GaGe2Sb (No. 122); r²SCAN+rVV10 (remark: without spin-orbit coupling); calculated E_g 0.1 eV
TlSbTe2 (R-3m); r²SCANh; calculated E_g 0.6 eV
Na3SiTe3 (No. 14), start: r²SCAN; GW (G0W0@r²SCAN); calculated E_g 3.5 eV
Y16Zr15TiO56 (No. 166), start: r²SCAN; GW (G0W0@r²SCAN); calculated E_g 4.9 eV